{"formula": "Si2N2O", "sg": "Cmc21", "case": "N on O's site, charge +1, spin 1, about Cs symmetry, nucleus: N with 2 Si at 1.77 Å, part of the defect and with the most spin", "xc": "HSE06", "remark": "HSE06, which gave the structure, may spread the hole too far", "isotropic part of the nitrogen-14 hyperfine tensor [MHz]": 22.1, "¹⁴N anisotropic hyperfine constant b (A∥ = a + 2b) [MHz]": -19.4, "¹⁴N quadrupole coupling constant e²qQ/h [MHz]": -3.91, "η_EFG": 0.12, "N↑ − N↓ in the atom's Voronoi cell [electrons]": 1.540, "l = 0 projected spin population in the atom's PAW sphere [electrons]": 0.035}
{"formula": "F-43m phase of SiGe with C-for-Si substitution at 6.25% of the Si positions (doping level 1.5×10²¹ cm⁻³)", "case": "ordered alloy, periodic array of neutral dopants, at the undoped r2SCAN lattice, no spin-orbit coupling", "xc": "r2SCAN", "remark": "the same calculation in HSE06 missed its lab check; other states lie between the host-like edges", "theoretical change in the gap between the host-like VBM and CBM on doping [eV]": 0.015}
{"formula": "dissociative electron ionisation of an isolated SnH₃(SH) molecule giving neutral SnH₂(SH), H⁺ and 2 outgoing electrons", "xc": "PBE0-D3(BJ)//ωB97X-D3(BJ)", "remark": "not checked against measurements", "0 K thermochemical threshold energy [eV]": 16.61}
{"formula": "cubic Mo", "sg": "Im3̄m", "xc": "HSE06", "remark": "not checked against measurements", "ρ₀λ product (constant mean free path approximation) [×10⁻¹⁶ Ω m²]": 6.77}
{"formula": "reaction Ti(N(CH3)2)2(NH3)Cl* → Ti(N(CH3)2)2(NH2)Cl* + H* on N/Ti-terminated TiN(100)", "xc": "optB88-vdW//rev-vdW-DF2", "remark": "the same calculation in rev-vdW-DF2 missed its lab check", "activation energy from the adsorbed reactant [eV]": 0.62}
{"formula": "dried non-crystalline SiO₂ featuring exposed, strained Si sites and free OH groups at an areal density of 1.4 nm⁻²", "case": "reaction [C4H9S]* + HfCl4 → Cl* + [C4H9S]HfCl3 at a full inhibitor layer of butanethiol (bound by BuSH → C4H9S* + H*; 0.7 per nm²), 1.45 nm² cell", "xc": "r2SCAN+rVV10", "remark": "one patch of a glass that a learned potential made; the slab has a lower form", "Bader net atomic charge of the reacting Si at the saddle point [e]": 3.21, "Bader net atomic charge of the reacting S at the saddle point [e]": -0.62, "Bader net atomic charge of the reacting Hf at the saddle point [e]": 2.37, "Bader net atomic charge of the reacting Cl at the saddle point [e]": -0.73}
{"formula": "Al1 N1", "sg": "P6₃mc", "case": "ordered alloy formed by replacing 1 out of every 8 Al atoms with B, wurtzite structure, neutral Al7BN8 cell of symmetry P3m1, in shear on (10-10) along [-12-10], other stresses relaxed", "xc": "r2SCAN", "remark": "on a k-mesh that may miss the band edges", "theoretical band gap at 0% shear strain (highest occupied to lowest unoccupied level, zero if the dopant adds carriers) [eV]": 4.47, "theoretical band gap at 1.4% shear strain (highest occupied to lowest unoccupied level, zero if the dopant adds carriers) [eV]": 4.47, "theoretical band gap at 3.5% shear strain (highest occupied to lowest unoccupied level, zero if the dopant adds carriers) [eV]": 4.45, "theoretical band gap at 7% shear strain (highest occupied to lowest unoccupied level, zero if the dopant adds carriers) [eV]": 4.35, "theoretical band gap at 8.8% shear strain (highest occupied to lowest unoccupied level, zero if the dopant adds carriers) [eV]": 4.28, "theoretical band gap at 10.5% shear strain (highest occupied to lowest unoccupied level, zero if the dopant adds carriers) [eV]": 4.22}
{"formula": "clean Cu₂O(111) surface", "case": "ordered monolayer of the thiol C11H25NS (R-SH → RS* + H*, R = 11-aminoundecyl, H* on a surface anion)", "xc": "r2SCAN+rVV10 on rev-vdW-DF2 geometries", "remark": "this kind of calculation missed its lab check; a non-stoichiometric surface may be more stable; at one density or more, the molecules pull a cation off the surface, and may etch it; at one density or more, includes a rearrangement of the surface", "energetically most favourable coverage on a per-molecule basis, of 3.23 and 4.84 [molecules/nm²]": 4.84}
{"formula": "the gas-phase reaction TeMe(OMe) → TeMe + OMe", "xc": "ωB97M-V//PBE0-D3(BJ)", "remark": "not checked against measurements; spin-orbit coupling is treated only roughly", "bond-breaking enthalpy at 298 K [kJ mol⁻¹]": 201.3, "Gibbs energy change on reaction at 298 K and 1 bar [kJ mol⁻¹]": 158, "Gibbs energy change on reaction at 500 K and 1 bar [kJ mol⁻¹]": 127, "Gibbs energy change on reaction at 700 K and 1 bar [kJ mol⁻¹]": 96}
{"formula": "Ga–As bond oxidation in Ga(OH)₂(H₂O)-AsH₂ (GaAs model cluster) by aqueous HO₂⁻", "case": "3 further explicit waters, etchant at 1 mol/L, multistep oxidation", "xc": "ωB97M-V/SMD//B3LYP-D4", "remark": "this method missed its lab check; probably too high, as this functional overestimates saddles with a long O-O bond; includes the metal's uptake of water; the metal may hold too few waters", "Gibbs energy of the first transition state relative to the separated reactants (As-O forms, O-O breaks and 2 H transfers, 25 °C) [kJ/mol]": 61.4}
{"formula": "InGaZnO₄ (amorphous, low density, 4.75 g/cm³)", "case": "Ga atom (bonded to 4 O at 1.83 to 1.87 Å), defect-free, quenched sample 7", "xc": "HSE06 on r2SCAN geometries", "remark": "such values missed their lab check; a learned potential made the glass", "NQCC C_Q for Ga-71 [MHz]": 13.1}
{"formula": "Mo((CH3)3CN)2(HN(CH3)2)(NH) adsorbed on Mo/N-terminated β-Mo2N(001)", "xc": "rev-vdW-DF2", "remark": "this method missed its lab check", "formation energy referenced to solid Mo and gas-phase CH₄, NH₃ and H₂ [eV]": 4.08}
{"formula": "missing Si atom close to the Si₄O₅N₂/Si(001) heterointerface", "case": "5.0 Å into the Si from interface 2, at a site bonded to 4 Si, Fermi level at the VBM of Si, against Si", "xc": "r2SCAN", "remark": "one site in one model; a nearby site is lower; a lower state of another sort isn't counted; not checked against measurements", "ΔH_f (q = 0) [eV]": 2.68}
{"formula": "B at the (11-23)[1-100] symmetric tilt grain boundary in hcp Ru", "case": "interstitial, 3.63 solute atoms per nm²", "xc": "PBEsol + Landauer transport", "remark": "the same calculation in r2SCAN missed its lab check on pure metals' clean boundaries; may not be converged", "RA_doped − RA_clean [fΩ m²]": 0.031, "area-normalized resistance [fΩ m²]": 0.678, "R̄ [%]": 54.0, "Landauer–Büttiker conductance per unit area [×10¹⁵ S/m²]": 0.7964}
{"formula": "cleavage of fluorine from surface-bound CCCHCCF, with CCCHCC and F both staying adsorbed, on θ-CuAl₂(001) terminated by aluminum", "xc": "optB88-vdW//rev-vdW-DF2", "remark": "the same calculation in rev-vdW-DF2 missed its lab check", "activation energy from the adsorbed reactant [eV]": 0.41}
{"formula": "amorphous In-Ga-Zn oxide (In:Ga:Zn = 1:1:4)", "case": "In atom (bonded to 6 O; to 5 O without the defect; 3.14 Å from the defect) at an O vacancy (charge +2; the missing O was bonded to 2 Ga and 1 Zn; nearest metals Zn at 2.6 Å, Ga at 3.0 Å, Zn at 3.1 Å, Ga at 3.1 Å and In at 3.1 Å)", "xc": "r2SCAN", "remark": "such values missed their lab check, which had only other elements; a learned potential made the glass; includes a lasting rearrangement of the glass", "quadrupole coupling constant C_Q of ¹¹⁵In [MHz]": 261, "quadrupolar asymmetry": 0.31}
{"formula": "gaseous trifluoroiodomethane (CF3I)", "case": "I atom (bonded to C), isolated molecule", "xc": "r2SCAN+rVV10", "I-C bond distance [Å]": 2.16}
{"formula": "amorphous In-Ga-Zn oxide (In:Ga:Zn = 2:1:3)", "case": "O atom (bonded to 2 In and 1 Ga; 3.48 Å from the defect) at an O vacancy (charge +2; the missing O was bonded to 2 In and 2 Zn; nearest metals Zn at 2.5 Å, Zn at 2.5 Å, In at 2.5 Å, In at 3.0 Å and Zn at 3.1 Å)", "xc": "HSE06 on r2SCAN geometries", "remark": "such values missed their lab check; a learned potential made the glass", "¹⁷O quadrupole coupling C_Q (eQV_zz/h) [MHz]": 5.59}
{"formula": "(111) face of silicon with one hydrogen atom chemisorbed on each outermost atom", "case": "band of the rock of CH3 bonded to Si (mixed with the antisymmetric Si-C stretch of CH3 bonded to Si; the 3rd highest in wavenumber of 3 such; 3 modes per cell) at the reacting site after the step Si-H* + SiMe3(NMe2) → Si-SiMe3* + HNMe2, 1.2 nm² cell", "xc": "PBEsol", "remark": "the product may have lower forms", "intensity-weighted mean harmonic frequency [cm⁻¹]": 668}
{"formula": "gas-phase dissociative electron attachment e⁻ + Sn(hmds) → Sn + hmds⁻", "case": "hmds: bis(trimethylsilyl)amido", "xc": "PBE0-D3(BJ)//ωB97X-D3(BJ)", "remark": "not checked against measurements; an atom's spin-orbit lowering may be too small", "0 K thermochemical threshold energy [eV]": 0.74}
{"formula": "hcp Ru(0001) / 7 atomic planes of Ta-terminated rock-salt TaN(111) / 3 atomic planes of hcp Ru(0001) / fcc Cu(111) junction", "case": "listed from the bottom up, matched at 12:9:12:13 surface cells, strained by up to 1.4%, each crystal's close-packed rows turned from the last one's by 30° then 30° then 16°", "xc": "RPBE", "remark": "the same calculation in r2SCAN missed its lab check; an idealized interface; a lower structure may exist", "work of adhesion (W_adh) of the TaN interlayer to the lower Ru [J m-2]": 5.06, "work of adhesion (between the TaN and the Ru) [J/m²]": 4.96, "adhesion energy between the ruthenium layer and the upper copper [J m-2]": 2.61}
{"formula": "amorphous gallium zinc oxide with an atomic Ga:Zn ratio of 1:5", "case": "O atom (bonded to 2 Ga and 1 Zn; 2.87 Å from the defect) at interstitial H (charge -1; as H on metal; nearest metals Zn at 1.6 Å, Zn at 1.8 Å, Zn at 1.9 Å, Zn at 3.3 Å and Zn at 3.4 Å)", "xc": "LAK on r2SCAN geometries", "remark": "such values missed their lab check; a learned potential made the glass; usually not the lowest form at this charge; the sign means little, as η is near 1", "¹⁷O quadrupole coupling C_Q (eQV_zz/h) [MHz]": -4.31}
{"formula": "amorphous Si3N4 with 4.3 NH2 and 4.3 NH per nm²", "case": "tetrakis(dimethylamido)molybdenum adsorbed on a full inhibitor layer of acetic acid (bound by AcOH + NH2* → C2H3O2* + NH3; 4.3 per nm²), less one molecule per cell,, 1.16 nm² cell, gas at 10 Pa", "xc": "transition-state theory on HSE06-D3(BJ)//r2SCAN+rVV10", "remark": "not checked against measurements; one patch of a glass that a learned potential made; the slab has a lower form; with estimated vibrations", "log₁₀ of the equilibrium fractional surface coverage of the undissociated molecule at 250 °C, reactions excluded": -7.4}
{"formula": "gaseous Co(PF3)3", "case": "name: tris(trifluorophosphine)cobalt", "xc": "binary-encounter-Bethe (BEB) theory on Hartree-Fock orbitals with an ωB97M-V threshold", "remark": "not checked against measurements; Hartree-Fock's electronic state may differ from DFT's", "total electron-impact ionization cross section at 70 eV [Å²]": 15.8, "total electron-impact ionization cross section at 100 eV [Å²]": 17.2, "total electron-impact ionization cross section at 200 eV [Å²]": 16.2, "total electron-impact ionization cross section at 500 eV [Å²]": 10.9, "total electron-impact ionization cross section at 1000 eV [Å²]": 7.03}
{"formula": "Ge in place of one Si atom in the top plane of the Ni/Si-terminated NiSi(010) surface", "case": "axes b < a < c", "xc": "RPBE on rescaled rev-vdW-DF2 geometries", "remark": "the same calculation in rev-vdW-DF2 missed its lab check on pure metals", "substitution energy E_sub (Ge on the Si site, elemental solid reference states) [eV]": -0.13, "segregation energy relative to the equivalent site 5.0 Å below the surface (negative if this site is favored) [eV]": -0.65}
{"formula": "Co impurity at the Σ5 (210)[001] symmetric tilt grain boundary in face-centered cubic Rh", "case": "one solute atom per 0.81 nm²", "xc": "PBEsol", "remark": "only its sign in r2SCAN was checked against measurements", "free-surface minus interface segregation energy per solute atom (Rice-Wang, negative = embrittling), with the most stable site on either fracture surface [eV]": 0.05}
{"formula": "RhAl", "sg": "Pm-3m", "case": "(111) surface, 15.5 Å slab, with a stepped cut in a cell of 4.21 × 7.29 Å", "xc": "r2SCAN", "work function [eV]": 4.7}
{"formula": "the gas-phase reaction CoCp(CO) + Si(NH2)4 → CoH(NHSi(NH2)3)Cp(CO)", "case": "second reactant: a molecular model of an amino group; surface modeled: silicon nitride", "xc": "transition-state theory with Eckart tunneling on PW6B95-D3(BJ)//ωB97X-D3(BJ)", "remark": "not checked against measurements; needs a change of spin, so may be far slower", "log10 of the high-pressure-limit rate constant (cm³ molecule⁻¹ s⁻¹) for the singlet pathway at 100 °C": -30.1, "log10 of the high-pressure-limit rate constant (cm³ molecule⁻¹ s⁻¹) for the singlet pathway at 200 °C": -27.2, "log10 of the high-pressure-limit rate constant (cm³ molecule⁻¹ s⁻¹) for the singlet pathway at 300 °C": -25.2, "log10 of the high-pressure-limit rate constant (cm³ molecule⁻¹ s⁻¹) for the singlet pathway at 400 °C": -23.8}
{"formula": "gas-phase reaction Mo(MeCp)(CO)(NO) + Si(NH2)4 → MoH(NHSi(NH2)3)(MeCp)(CO)(NO)", "case": "second reactant: a molecular model of an amino group; surface modeled: silicon nitride", "xc": "ωB97X-D3(BJ)", "q(Mo) (Hirshfeld, product) [e]": 0.49}
{"formula": "initially bare Ir(111), after adsorbing 7.9 F per nm²", "case": "reaction 1/2 F2(g) → F(surface), 0.76 nm² cell", "xc": "r2SCAN+rVV10", "remark": "this method missed its lab check", "average reaction energy from zero to this coverage [eV]": -2.63, "mean energy of reaction for raising the coverage from 5.2 per nm² to this value [eV]": -2.59}
{"formula": "B3 AlP", "case": "O(P)", "xc": "r2SCAN", "remark": "this charge state isn't settled", "QTAIM charge of the O atom with the defect in the +1 charge state [e]": -1.76, "QTAIM charge of the O atom with the defect in the -1 charge state [e]": -1.82}
{"formula": "AlSb", "sg": "F-43m", "experiment": "a = 6.14 Å (300 K)", "xc": "r2SCAN", "lattice parameter along the a axis [Å]": 6.184}